DFT results

- Y₃GaTe₆ (No. 36): r2SCAN+rVV10 tellurium 5p occupation number per atom 4.5, Te 5p-band center vs. VBM (occupied states) -2.21 eV
- SrNi₂Sn (No. 166): r²SCAN lightness in the CIE L*a*b* color space 72, a* coordinate in CIELAB color space -2, b* value -4, colour coordinate C* (CIELAB) 4
- ScMnRh₂ (No. 225): r²SCAN nearest-neighbour Mn–Rh distance 2.70 Å, nearest-neighbour Sc–Rh distance 2.70 Å
- SbTe3 (Pmmm): r2SCAN+rVV10 (remark: elastically unstable) elastic stiffness constant C11 135 GPa, elastic stiffness constant C12 26.5 GPa, elastic stiffness constant C13 48.6 GPa, elastic stiffness constant C22 59.3 GPa, elastic stiffness constant C23 49.2 GPa, elastic stiffness constant C33 54.7 GPa
- Ni₅Al₂ (No. 66): r²SCAN width of the hyperbolic region 0.00 eV, average interband dielectric loss factor ε″ over the 800–2500 nm band 52
- CoPt4 (I4/mmm): r²SCAN unscreened plasma frequency 6.99 eV, root mean square (RMS) electron velocity on the Fermi surface 5.14 ×10⁵ m/s, ρ0λ product 6.13 ×10⁻¹⁶ Ω m², minimum plasma frequency 5.29 eV, maximum Drude plasma frequency 7.70 eV, ρ × λ (best axis) 5.15 ×10⁻¹⁶ Ω m²
- Ti₅Ge₂As₂ (No. 64): r²SCAN shear modulus 64.2 GPa, elastic modulus (E) 167 GPa, Poisson's ratio ν 0.30, crystallographic density Dx 6.09 g/cm³, bulk modulus 138 GPa, universal anisotropy index (5G_V/GR + KV/KR − 6) 2.2
- Ti₄IrBi₂ (No. 140): r²SCAN Ti 3d contribution to N(EF) in states per eV per Ti atom 0.55, Ir 5d contribution to N(EF) in states per eV per Ir atom 0.16, Bi 6s contribution to N(EF) in states per eV per Bi atom 0.003, Bi 6p contribution to N(EF) in states per eV per Bi atom 0.066